Computed values

With r²SCAN on r²SCAN+rVV10 geometries, we obtain for the reaction Nb-O + H2O → Nb-OH + H-O of one molecule with one Nb-O bond in Nb₂O₅ with an amorphous structure (one 1.86 Å bond screened for low saddle-point and product energies, nearest neighbours 5 O for the attacked Nb and 2 Nb for the leaving O, whose bond angle is 110°) (remark: barely checked against measurements; a learned potential made the glass; other bonds change too; probably about 0.2 eV too low, to judge by coupled cluster on molecules; the search is unsure in glasses with a metal; the attacked bond doesn't fully break; counted from a lower form of the glass) an ETS (vs. free gas + empty glass) of -0.14 eV.
With r²SCAN+rVV10, we obtain for the reaction O-H* + HfCpCl3 → O-HfCl3* + CpH (HfCpCl3 = trichloro(cyclopentadienyl)hafnium) at a full inhibitor layer of (dimethylamino)trimethylsilane (bound by SiMe3(NMe2) + H* → SiC3H9* + C2H7N; 2.5 per nm²), less one molecule per cell, on amorphous HfO2 with 6.7 OH per nm² (1.19 nm² cell) (remark: not checked against measurements; one patch of a glass that a learned potential made) a ΔETS (vs. separated reactants) of -0.05 eV, an energy barrier with respect to the adsorbed state of 1.23 eV, a ΔETS = ETS(with inhibitor) − ETS(without inhibitor), best site on each surface of 1.18 eV, an energy change of reaction from isolated reactants to adsorbed products of -0.47 eV and a reaction energy from the separated reactants to the separated products of -0.40 eV.
Calculations on the reaction O-H* + Ru(acac)3 → O-Ru(acac)2* + Hacac (Ru(acac)3 = tris(acetylacetonato)ruthenium) at a full inhibitor layer of acetic acid (bound by AcOH + OH* → C2H3O2* + H2O; 3.4 per nm²) on amorphous SiO₂ with 4.1 OH/nm² (1.45 nm² periodic slab model) with r²SCAN+rVV10 (remark: not checked against measurements; an unconfirmed saddle; one patch of a glass that a learned potential made; the slab has a lower form) yield a ΔETS (vs. separated reactants) of 1.11 eV.
With r²SCAN+rVV10, we obtain for the reaction Hf(NMe2)4 → C8H23HfN4* + H* (by C-H scission; Hf(NMe2)4 = tetrakis(dimethylamido)hafnium) at a full inhibitor layer of aniline (bound by aniline → C6H6N* + ½ H2; 2.0 per nm²) on W(110) (clean surface) (1.48 nm² periodic slab model) (remark: not checked against measurements) a ΔETS (vs. separated reactants) of -0.48 eV, a ΔETS = ETS(with inhibitor) − ETS(without inhibitor), best site on each surface of 3.14 eV and an energy change of reaction from isolated reactants to adsorbed products of -1.46 eV.
Calculations on the reaction [CHO2]* + MoCl5 → Cl* + [CHO2]MoCl4* at a full inhibitor layer of HCOOH (bound by HCOOH → CHO2* + ½ H2; 5.6 per nm²) on bare TiN(100) (1.78 nm² cell) with r²SCAN+rVV10 (remark: not checked against measurements; from a constrained structure, not a true saddle) yield a ΔETS (vs. separated reactants) of -0.60 eV.
With HSE06-D3(BJ)//r²SCAN+rVV10, we obtain for the reaction O-H* + BCl3 → O-BCl2* + HCl on amorphous Al₂O₃ with 7.2 OH/nm² (1.11 nm² periodic slab model) (remark: r2SCAN+rVV10 missed its lab check on barriers; a lower path may exist; one patch of a glass that a learned potential made; other bonds change too; the saddle may be that of another motion; the slab has a lower form) a ΔETS (vs. separated reactants) of -1.29 eV.
Calculations on the reaction B-O + H2 → B-H + H-O of one molecule with one B-O bond in Si₂₈B₆P₄O₇₅ model of BPSG with three B and two P for every 14 Si (averaged over 3 representative bonds) with r²SCAN on r²SCAN+rVV10 geometries (remark: barely checked against measurements; the glass is a bond-switching model; probably about 0.2 eV too low, to judge by coupled cluster on molecules; at some sites the attacked bond doesn't fully break) yield an ETS (vs. free gas + empty glass) of 2.22 eV and a ΔE‡ relative to the molecule's lowest minimum beside the bond of 2.23 eV.
Calculations on the reaction NH3(g) → NH2* + H* (dissociative adsorption) at two neighbouring top atoms (bare Si and bare Si) on 4H-polytype SiC(0001) otherwise covered by H (0.98 nm² simulation cell) with rev-vdW-DF2//r²SCAN+rVV10 (remark: r2SCAN+rVV10 missed its lab check on barriers; a spin crossing wasn't calculated; its electronic state is in doubt) yield a relative energy of the transition state (zero = separated reactants) of -1.76 eV.
With optB88-vdW//r²SCAN+rVV10, we obtain for the reaction N-H* + HfCp(NMe2)3 → N-Hf(C5H5)(NMe2)2* + HNMe2 (HfCp(NMe2)3 = (cyclopentadienyl)tris(dimethylamido)hafnium) at a full inhibitor layer of butanoic acid (bound by nPrCOOH + NH2* → C4H7O2* + NH3; 4.3 per nm²) on amorphous Si3N4 with 4.3 NH2 and 4.3 NH per nm² (1.16 nm² cell) (remark: not checked against measurements; from a constrained structure, not a true saddle; its edge-sharing tetrahedra may be unusually reactive; one patch of a glass that a learned potential made; the slab has a lower form) a ΔETS (vs. separated reactants) of 4.74 eV, an energy barrier with respect to the adsorbed state of 5.91 eV and a ΔETS = ETS(with inhibitor) − ETS(without inhibitor), best site on each surface of 5.36 eV.
With rev-vdW-DF2//r²SCAN+rVV10, we obtain for the reaction [C4H9S]* + Ru(chd)(CO)3 → [C4H9S]Ru(chd)(CO)2* + CO (Ru(chd)(CO)3 = tricarbonyl(1,3-cyclohexadiene)ruthenium) at a full inhibitor layer of butanethiol (bound by BuSH → C4H9S* + ½ H2; 5.7 per nm²) on Ru(0001) (clean surface) (1.57 nm² periodic slab model) (remark: not checked against measurements; from a constrained structure, not a true saddle) a ΔETS (vs. separated reactants) of 6.35 eV and an energy barrier with respect to the adsorbed state of 6.74 eV.
With rev-vdW-DF2//r²SCAN+rVV10, we obtain for the reaction Mo(cht)(CO)3 → Mo(cht)(CO)2* + CO* (Mo(cht)(CO)3 = tricarbonyl(cycloheptatriene)molybdenum) at a full inhibitor layer of 3-hexyne (bound by hexyne → C6H9* + ½ H2; 3.3 per nm²) on Mo(110) (clean surface) (1.54 nm² periodic slab model) (remark: not checked against measurements; a spectator ligand has slipped on or left its metal; an unconfirmed saddle) a ΔETS (vs. separated reactants) of 1.86 eV, an energy barrier with respect to the adsorbed state of 2.45 eV and a ΔETS = ETS(with inhibitor) − ETS(without inhibitor), best site on each surface of 6.80 eV.
With r²SCAN+rVV10, we obtain for the reaction HfCl4 → HfCl3* + Cl* at a full inhibitor layer of ethanol (bound by EtOH → C2H5O* + ½ H2; 4.2 per nm²), less one molecule per cell, on Pt(111) (clean surface) (1.67 nm² periodic slab model) (remark: not checked against measurements; a lower path may exist; from a constrained structure, not a true saddle; the inhibitors move aside, over an unknown barrier) a ΔETS (vs. separated reactants) of -1.31 eV, an energy barrier with respect to the adsorbed state of 0.55 eV and a ΔETS = ETS(with inhibitor) − ETS(without inhibitor), best site on each surface of 0.37 eV.
Calculations on the reaction aniline → NHPh* + H* (by N-H scission) on amorphous MoO3 with 4.1 OH per nm² (a model of molybdenum's native oxide) (1.46 nm² cell) with rev-vdW-DF2//r²SCAN+rVV10 (remark: r2SCAN+rVV10 missed its lab check on barriers; a spin crossing wasn't calculated; its electronic state is in doubt; one patch of a glass that a learned potential made; the path was followed in a higher electronic state) yield a ΔETS (vs. separated reactants) of 0.35 eV.
With rev-vdW-DF2//r²SCAN+rVV10, we obtain for the reaction MoCl5 → MoCl4* + Cl* at a full inhibitor layer of acetylacetone (enol) (bound by Hacac + OH* → C5H7O2* + H2O; 3.1 per nm²), less one molecule per cell, on amorphous Ta₂O₅ with 4.7 OH/nm² (1.27 nm² periodic slab model) (remark: not checked against measurements; from a constrained structure, not a true saddle; one patch of a glass that a learned potential made; the reference layer relaxed to a lower form; the slab has a lower form) a ΔETS (vs. separated reactants) of -0.70 eV and an energy barrier with respect to the adsorbed state of 0.54 eV.
With rev-vdW-DF2 on r²SCAN+rVV10 geometries, we obtain for the reaction La-O + NH3 → La-NH2 + H-O of one molecule with one La-O bond in LaAlO₃ with an amorphous structure (attack at La in 7-fold O coordination, breaking a typical 2.59 Å bond to O, which has 1 Al and 3 La nearest neighbors and bond angles of 92°, 99° and 102° with that bond) (remark: barely checked against measurements; a learned potential made the glass; other bonds change too; probably about 0.2 eV too low, to judge by coupled cluster on molecules; the search is unsure in glasses with a metal; a higher saddle may lie on the way) an ETS (vs. free gas + empty glass) of 1.96 eV and a ΔE‡ relative to the molecule's lowest minimum beside the bond of 1.55 eV.
With r²SCAN on r²SCAN+rVV10 geometries, we obtain for the reaction Si-H + H2S → Si-SH + H2 of one molecule with one Si-H bond in hydrogenated silicon nitride glass (SiN:H, H atomic fraction 20%) represented by Si₄₄N₆₂H₂₆ (local environment of one 1.47 Å bond selected for an energetically low transition state: target Si linked to 1 H and 3 N, outgoing H to 1 Si) (remark: barely checked against measurements; the glass is a bond-switching model; other bonds change too; probably about 0.2 eV too low, to judge by coupled cluster on molecules) an ETS (vs. free gas + empty glass) of 1.69 eV and a ΔE‡ relative to the molecule's lowest minimum beside the bond of 2.09 eV.